## rock-salt ZrN in Fm-3m
DFT (PBE) results
shear modulus: 148 GPa
E-modulus: 371 GPa
expt.: shear modulus = 159 GPa (NaCl type), Young's modulus = 510 GPa (fcc)